Computed values

crystal; symmetry; functional; enthalpy of formation [eV atom⁻¹]
InAlN2; R3m; DFT (PBE); -0.5